Computed values

NiSi in Pnma, Pt-C pair (Pt on Ni's site and C off-centre on a vacant Ni site), MnP type structure, 96-site supercell, 3.47 Å apart, on lattice sites 3.34 Å apart, sharing 1 host neighbour, C beside 4 Si and 1 Ni / PBEsol on rescaled r2SCAN geometries (remark: not checked against measurements; may include binding to the vacancy beside C; the interaction reaches far, so further shells and periodic images may matter) / binding energy (positive if they attract): 0.097 eV
one S atom on free-standing monolayer h-BN with a four-atom hole (one N and its three neighbours) whose 6 rim atoms each carry one H / HSE06-D3(BJ) on r2SCAN+rVV10 geometries (remark: barely checked against measurements) / binding energy (at its deepest site, against the free atom, positive if bound): 1.18 eV / energy relative to an adatom on the pristine sheet (at its deepest site): -0.40 eV
molybdenum in Im-3m, pair of H atoms occupying interstitial sites, 108-site supercell, H–H distance 2.20 Å, 2 shared host neighbors, each H coordinated by 4 Mo / RPBE on rescaled r2SCAN geometries (remark: not checked against measurements) / binding energy (positive if they attract): 0.029 eV
one Cd atom on free-standing pristine monolayer 1T-SnS2 / rev-vdW-DF2 on r2SCAN+rVV10 geometries (remark: the same calculation in r2SCAN+rVV10 missed its lab check; may not be converged; a lower state that displaces an atom of the sheet isn't counted) / binding energy (at its deepest site, against the free atom, positive if bound): 0.05 eV
lone Pb atom on free-standing graphene with a N–O alternately co-doped double vacancy (4 rim atoms substituted) / RPBE on r2SCAN+rVV10 geometries (remark: the same calculation in r2SCAN+rVV10 missed its lab check) / binding energy (at its deepest site, against the free atom, positive if bound): 1.24 eV / energy relative to the free atom (at the transition state for passing through): 1.03 eV / energy relative to an adatom on the pristine sheet (at its deepest site): -1.26 eV / energy relative to an adatom on the pristine sheet (at the transition state for passing through): 1.00 eV
Co in Fm-3m, N-N pair (interstitial N), 108-site supercell, 2.61 Å apart, sharing 2 host neighbours, each N beside 6 Co / r²SCAN (remark: not checked against measurements; r2SCAN overstates cobalt's moment) / binding energy (positive if they attract): -0.012 eV
single Cl atom on free-standing 1L h-BN with a single B vacancy rimmed by 3 substitutional O atoms / rev-vdW-DF2 on r2SCAN+rVV10 geometries (remark: barely checked against measurements) / binding energy (at its deepest site, against the free atom, positive if bound): 0.73 eV / energy relative to ½ Cl2 (at its deepest site): 0.69 eV / energy relative to an adatom on the pristine sheet (at its deepest site): 0.01 eV
single Nb atom on Se-deficient freestanding monolayer 1T-PtSe2, with a closest pair of Se atoms removed from the top and bottom surfaces / RPBE on r2SCAN+rVV10 geometries (remark: the same calculation in r2SCAN+rVV10 missed its lab check; may not be converged; a lower state that displaces an atom of the sheet isn't counted) / binding energy (at its deepest site, against the free atom, positive if bound): 6.16 eV
nickel monoaluminide in Pm-3m, off-center F_Ni paired with off-center O_Ni, CsCl-type structure, 108-site supercell / PBEsol on rescaled r2SCAN geometries (remark: not checked against measurements; may include binding to the vacancies beside the guests; the two sharing one site, which wasn't tried, may be lower; the interaction reaches far, so further shells and periodic images may matter) / binding energy (of the most stable configuration found, positive if they attract): 1.050 eV
hexagonal Ru in P6$_3$/mmc, #194, C-F pair, with C interstitial and F substituting off-center for Ru,, 96-site supercell / RPBE on rescaled r2SCAN geometries (remark: not checked against measurements; may include binding to the vacancy beside F; the interaction reaches far, so further shells and periodic images may matter) / binding energy (of the most stable configuration found, positive if they attract): 0.749 eV
one iron atom on free-standing monolayer 1H-MoSe2 with a vacancy of one molybdenum and all its six selenium neighbours / RPBE on r2SCAN+rVV10 geometries (remark: the same calculation in r2SCAN+rVV10 missed its lab check; the empty opening is metastable; a lower state that displaces an atom of the sheet isn't counted) / binding energy (at its deepest site, against the free atom, positive if bound): 5.08 eV / energy relative to an adatom on the pristine sheet (at its deepest site): -3.91 eV
one niobium atom on free-standing monolayer 1H-WSe2 with a vacancy of one tungsten and all its six selenium neighbours / r2SCAN+rVV10 (remark: this method missed its lab check; includes a lasting relaxation of the sheet; the empty opening is metastable) / binding energy (at its deepest site, against the free atom, positive if bound): 8.23 eV / energy relative to bulk Nb (at its deepest site): -1.47 eV / energy relative to an adatom on the pristine sheet (at its deepest site): -6.53 eV
single Pb atom on Se-deficient freestanding monolayer 1T-HfSe2, with a closest pair of Se atoms removed from the top and bottom surfaces / r2SCAN+rVV10 (remark: this method missed its lab check; the empty opening is metastable) / binding energy (at its deepest site, against the free atom, positive if bound): 2.83 eV / energy relative to bulk Pb (at its deepest site): 0.27 eV / energy relative to an adatom on the pristine sheet (at its deepest site): -0.98 eV
one molybdenum atom on an unsupported, defect-free monolayer of 1T-PtSe2 / r2SCAN+rVV10 (remark: this method missed its lab check; may not be converged; at its deepest site the atom has taken the place of one Pt, which it pushed off) / binding energy (at its deepest site, against the free atom, positive if bound): 3.77 eV / energy relative to bulk Mo (at its deepest site): 2.22 eV
CuAl2 in I4/mcm, Mn-O pair (Mn on Cu's site and interstitial O), θ phase structure, 96-site supercell, 5.69 Å apart, sharing no host neighbours, O beside 4 Al / RPBE on rescaled r2SCAN geometries (remark: not checked against measurements; the functionals find different magnetic states) / binding energy (positive if they attract): -0.014 eV
one Sc atom on free-standing pristine monolayer 1T-PtS2 / RPBE on r2SCAN+rVV10 geometries (remark: the same calculation in r2SCAN+rVV10 missed its lab check; at its deepest site the atom has taken the place of one Pt, which it pushed off) / binding energy (at its deepest site, against the free atom, positive if bound): 5.35 eV